Crystal & Symmetry & System & Functional & Remark & Result \\
\hline
bare tetragonal SrTiO3(001), SrO-ended & - & ordered monolayer of the amine C8H19N (R-NH2 → RNH2*, R = octyl), 3.3 molecules per nm², 1 per cell & r2SCAN+rVV10 on rev-vdW-DF2 geometries & this kind of calculation missed its lab check; such changes were mostly too negative & change in work function on coating (the step in the vacuum level, with no band bending) 0.29 eV \\
amorphous ternary oxide containing indium and gallium in a mole ratio of 1 to 2 & - & O atom (bonded to 3 In and 1 Ga; 3.84 Å from the defect) at an O vacancy (charge +2; the missing O was bonded to 1 In and 2 Ga; nearest metals Ga at 1.8 Å, In at 2.1 Å, Ga at 2.6 Å, Ga at 3.2 Å and In at 3.3 Å) & HSE06 on r2SCAN geometries & such values missed their lab check; a learned potential made the glass; includes a lasting rearrangement of the glass & quadrupole coupling C_Q of ¹⁷O 2.94 MHz \\
Hf1 O4 Si1 & I4$_1$/amd, No. 141 & vanadium-for-Hf substitution, charge 0, spin 1/2, about D2d symmetry, nucleus: O with 1 Si at 1.62 Å and 2 Hf at 2.12 to 2.26 Å, 4.04 Å from the atom with the most spin, mean of 8 alike & r2SCAN on HSE06 geometries & in a test radical the isotropic part was over 25% off the all-electron value & isotropic ¹⁷O hyperfine coupling a -0.34 MHz; axial ¹⁷O hyperfine coupling b (A∥ = a + 2b) -0.25 MHz \\
2H-MoS$_2$ & - & Cl-for-S substitution, net spin 0 μB at charge +1 and 1 μB at charge 0 & r2SCAN meta-GGA & such values missed their lab check & relaxation energy (charge +1, from the geometry of charge 0) 0.22 eV; Huang Rhys factor (charge +1, from the geometry of charge 0) 7.0; effective phonon energy (charge +1, along the +1/0 configuration coordinate) 32 meV; effective phonon energy (charge 0, along the +1/0 configuration coordinate) 18 meV; emission width at 0 K (hole capture at charge 0) 0.20 eV \\
Mo2C & Pbcn & F migration by the interstitial mechanism, in the fastest direction, along [001] & r2SCAN+rVV10 + harmonic transition-state theory on rescaled r2SCAN geometries and vibrations & not checked against measurements & log10 of the diffusivity in m²/s (100 °C) -13.1; log10 of the diffusivity in m²/s (400 °C) -10.5; log10 of the diffusivity in m²/s (800 °C) -9.3; activation energy of diffusion (Arrhenius slope at 400 °C) 0.43 eV; log10 of the diffusion prefactor D0 in m²/s (400 °C) -7.2 \\
Mo & Im$\bar{3}$m, No. 229 & randomly distributed substitutional Mg on Mo sites, 6.0 per 100 lattice sites & r2SCAN on PBEsol geometries & - & density of states at the Fermi level 0.53 states/(eV atom) \\
gaseous IrO2Br2 & - & name: dibromodioxoiridium & binary-encounter-Bethe (BEB) theory on Hartree-Fock orbitals with an ωB97M-V threshold & not checked against measurements; its ionization threshold is unsure & total electron-impact ionization cross section at 10 eV 0.00497 Å² \\
clean (010)-oriented NiSi surface (Pnma convention, b shorter than a and c) & - & C atom (bonded to H, 2 C and Mg; one of 5 alike) of adsorbed MgCp2 (with a ligand detached from its metal), coverage 0.89 per nm² & r2SCAN ΔSCF on r2SCAN+rVV10 geometries & not checked against measurements; the thin slab distorts; the surface is metastable, as it has a lower form; partly dissociated, with a bond stretched by over 18%; at best metastable, as a reacted form is lower; a charge-transfer final state, so the main line may lie higher & core-level C 1s binding-energy shift (relative to C bonded to H, 2 C and Mg in gaseous MgCp2, after adding the adsorbate-free surface's work function) -0.89 eV; final-state (screening) part of the C 1s shift (relative to C bonded to H, 2 C and Mg in gaseous MgCp2, after adding the adsorbate-free surface's work function) -1.59 eV \\
amorphous indium gallium zinc oxide with an atomic ratio of In:Ga:Zn = 1:4:1 & - & In atom (bonded to 4 O; 3.52 Å from the defect) at an O vacancy with one H 2.5 Å away (charge +1; as H on metal; the missing O was bonded to 3 Ga; the metals nearest to the vacant site are Ga at 1.8 Å, Ga at 2.2 Å, Ga at 2.3 Å, Zn at 2.8 Å and Ga at 3.1 Å) & r2SCAN meta-GGA & such values missed their lab check, which had only other elements; a learned potential made the glass & quadrupole coupling C_Q of ¹¹⁵In -211 MHz; field-gradient asymmetry η 0.16 \\
MgZnO$_2$:Mo (space group Pmc2₁) with Mo substituting 12.5% of Mg, [Mo_Mg] = 2.6×10²¹ cm⁻³ & - & ordered alloy, periodic array of neutral dopants, at the undoped r2SCAN lattice, site symmetry 1, no spin-orbit coupling & HSE06 on r2SCAN geometries & not checked against measurements; the host is distorted throughout the cell; another form is close in energy, and other methods may prefer it & shift on doping of the lowest level into which the valence band edge splits (minority spin) -0.448 eV; spectral weight of the lowest level into which the valence band edge splits (minority spin) 14 %; shift on doping of the second-lowest level into which the valence band edge splits (minority spin) 0.056 eV; spectral weight of the second-lowest level into which the valence band edge splits (minority spin) 54 % \\
MnCl2(10-14) & - & reaction Mn* + 2 Cl* + CF3COOH(g) → Mn vacancy + MnCl(CF3COO)(g) + HCl(g) at a top Mn atom (originally bonded to 5 Cl), 1.58 nm² cell & ωB97M-V//r2SCAN+rVV10 & r2SCAN+rVV10 missed its lab check on which materials etch & overall reaction energy per atom removed 3.25 eV \\
cuprite Cu$_2$O & - & Sc-for-Cu substitution, with the pure elements as reservoirs & HSE06 hybrid DFT & a hybrid suits this metal reservoir poorly; not checked against measurements & formation energy with Fermi level in mid gap -2.54 eV; most stable charge with Fermi level in mid gap 2 e; formation energy with Fermi level at valence band top (charge +2) -4.57 eV; formation energy with Fermi level at valence band top (charge +1) -3.38 eV; formation energy with Fermi level at valence band top (charge 0) -1.86 eV \\
bare Cu(111) & - & C atom (bonded to 3 H and C; one of 2 alike) of intact adsorbed Et2S, coverage 1.14 per nm² & r2SCAN on r2SCAN+rVV10 geometries & the hole is probably overscreened in this small cell & Bader charge of C (with the core hole, counting its charge) -1.10 e; adsorbate's gain of Bader electrons with the core hole (which overstates the charge transfer) 0.47 \\
ZnO (P63mc) with V on 2.78% of the Zn sites (1.2×10²¹ cm⁻³) & - & periodic array of neutral dopants, at the undoped r2SCAN lattice, no spin-orbit coupling & LAK on r2SCAN geometries & not checked against measurements & mean energy of the minority-spin V d level in the conduction band (above the valence band edge) 4.78 eV; bottom of the minority-spin V d level in the conduction band (above the valence band edge) 4.32 eV; top of the minority-spin V d level in the conduction band (above the valence band edge) 5.35 eV; filling of the minority-spin V d level in the conduction band 0.0 %; share on V of the minority-spin V d level in the conduction band 66 % \\
Ta(NMe2)5 adsorbed on hydroxylated hexagonal La2O3(0001), with 10.0 OH per nm² & - & coverage 0.83 per nm², intact & r2SCAN+rVV10 & one of several forms of this termination; the surface is metastable, as it has a lower form; a bond of the surface opens & net Bader charge on the adsorbate -0.11 e; vacuum level shift on adsorption 0.94 eV \\
aqueous oxidation of the SiH(OH)-Si back bond at an edge site of an H-capped Si10 cluster modelling silicon (100), by peracetic acid with HF & - & 3 further explicit waters, etchant at 1 mol/L, its parts already together, multistep oxidation & ωB97M-V/SMD//B3LYP-D4 & this method missed its lab check & Gibbs energy of the reactant complex relative to the separated reactants (25 °C) 20.9 kJ/mol; Gibbs energy of the first transition state relative to the separated reactants (Si-O forms and H transfer, 25 °C) 67.8 kJ/mol; Gibbs energy of the intermediate relative to the separated reactants (adduct, 25 °C) 61.5 kJ/mol; Gibbs energy of the second transition state relative to the separated reactants (Si-O forms, Si-Si breaks and O-O breaks, 25 °C) 72.4 kJ/mol; Gibbs energy of the product complex relative to the separated reactants (25 °C) -485.9 kJ/mol \\
amorphous ternary oxide containing indium and zinc in a mole ratio of 5 to 1 & - & O atom (bonded to 3 In and 1 Zn; 3.58 Å from the defect) at interstitial H (charge +1; as a hydroxyl; nearest metals Zn at 2.4 Å, In at 2.6 Å, In at 2.7 Å, In at 2.8 Å and Zn at 2.8 Å) & LAK on r2SCAN geometries & such values missed their lab check; a learned potential made the glass & quadrupole coupling C_Q of ¹⁷O 0.90 MHz \\
Co substituting for Al at the Σ3 (112)[1$\bar{1}$0] symmetric tilt grain boundary in IrAl with the CsCl structure & - & one solute atom per 0.88 nm² & r2SCAN meta-GGA & not checked against measurements & segregation energy from a substitutional site in bulk IrAl (negative if bound) (most stable site) -0.12 eV \\
low-cristobalite SiO$_2$(101) carrying 4.9 single (Q³) SiOH groups per 100 Å² & - & reaction B-O-H* + ZnEt2 → B-O-ZnEt* + C2H6 (next cycle's ligand exchange; following O-H* + BCl3 → O-BCl2* + HCl and then O-BCl2* + H2O → O-BCl(OH)* + HCl and then O-BCl(OH)* + H2O → O-B(OH)2* + HCl; the grafted B is bonded to one O of the surface), 1.63 nm² cell & rev-vdW-DF2//r2SCAN+rVV10 & not checked against measurements & adsorption energy before reaction (negative if bound) -0.57 eV; reaction energy (from the separated reactants to the separated products) -1.39 eV; reaction energy (from the separated reactants to the separated products, at the best site found) -1.45 eV; reaction energy (from the separated reactants to the adsorbed products, before desorption) -1.51 eV; desorption energy of the gaseous product 0.12 eV \\
rutile TiO2 & P42/mnm & Al on Ti's site next to F on O's site, charge 0 & r2SCAN meta-GGA & such values missed their lab check & initial-state O 1s binding-energy shift from the perfect crystal (mean over 2 atoms 3.7 Å from the defect's centre) -0.01 eV; initial-state O 1s binding-energy shift from the perfect crystal (one atom 4.2 Å from the defect's centre) 0.25 eV; initial-state O 1s binding-energy shift from the perfect crystal (one atom 4.7 Å from the defect's centre) 0.18 eV \\
C1 N1 Ti2 & I4$_1$/amd, No. 141 & Cl interstitial, Cl takes a site of C and pushes that atom out, under 1 bar of Cl2, if no compound forms & RPBE on rescaled r2SCAN geometries & not checked against measurements; the lowest interstitial has a host atom off its site, which may take a high barrier to reach; in the undisturbed crystal it would dissolve less, bind to vacancies much more strongly and perhaps move faster; the small cell strains the interstitial, raising its energy & log10 of the solubility in Cl atoms per host atom (100 °C) -91.8; log10 of the solubility in Cl atoms per host atom (400 °C) -53.0; log10 of the solubility in Cl atoms per host atom (800 °C) -34.8 \\
bilayer of a-ZrO$_2$ on top of a-Al$_2$O$_3$ & - & O atom (bonded to 2 Zr at 1.94 to 1.96 Å with an angle of 164°; 2.5 Å from the defect's centre; 3.3 Å into the amorphous ZrO2 from the interface) at an O vacancy (charge +1; spin moment 1 μB; 5.7 Å into the amorphous ZrO2 from the interface) in a stack & HSE06 ΔSCF & atoms' shifts narrowly missed their lab check; one small model of the interface; the mean of any spin-split line & core-level O 1s binding-energy shift (relative to the mean line inside the amorphous ZrO2 without the defect) 0.02 eV \\
Ga1 In1 O4 Zn1 & - & primary knock-on oxygen atom, layered, Ga/Zn-ordered structure, axes b < a < c, bonded to 2 Ga and 2 Zn, 182-atom cell at 0 K, kicked along [0.73 1 0.09], 38° from pointing at a bonded neighbour, on a line that passes 0.5 Å from the O atom 3.2 Å ahead, one trajectory after a recoil of 15.7 eV & r2SCAN molecular dynamics & may be off, as a trajectory didn't conserve energy well & closest In-In approach in the cell 3.12 Å; closest In-O approach in the cell 2.00 Å; closest In-Zn approach in the cell 3.20 Å; closest O-O approach in the cell 1.35 Å; closest O-Zn approach in the cell 1.62 Å; closest Zn-Zn approach in the cell 2.48 Å \\
solid Cu(C4H2Cl6N3)2 (C4H2Cl6N3 has SMILES N=C(N=C([NH-])C(Cl)(Cl)Cl)C(Cl)(Cl)Cl) & - & molecular crystal, space group P-1, 1 formula unit per primitive cell & rev-vdW-DF2 & this method missed its lab check on differences between like compounds; melting and decomposition are ignored; this method overstates metal-organics' vapor pressures, on average over tenfold; a very soft mode may overstate the entropy and pressure; this functional's sublimation energies depend on the pseudopotentials & log10 of the vapor pressure in Pa (200 °C) 0.2 \\